Calculated properties

[r²SCAN] SrAlVO5 (C2/c): minimum V–O interatomic distance = 1.70 Å, minimum Al–O interatomic distance = 1.79 Å, minimum Sr–O interatomic distance = 2.43 Å
[r²SCAN] ScCu6Al6 (Immm): Sc-3d N(EF) per eV per Sc atom = 0.66, Cu-3d N(EF) per eV per Cu atom = 0.074, Al-3p N(EF) per eV per Al atom = 0.23